{"formula": "GaP", "case": "Mg_Ga–Mg_Ga center, charge -1, spin 1/2, about C2v symmetry, nucleus: P with 3 Ga at 2.33 to 2.35 Å and 1 Mg at 2.48 Å, 3.89 Å from the atom with the most spin, mean of 2 alike", "xc": "DFT-HSE06", "remark": "probably depends on the cell's size; the isotropic part lacks core polarization", "weakest principal phosphorus-31 hyperfine coupling [MHz]": 7.73, "³¹P hyperfine parameter A_yy (principal value of intermediate magnitude) [MHz]": 9.09, "³¹P principal hyperfine coupling constant (largest in magnitude) [MHz]": 120}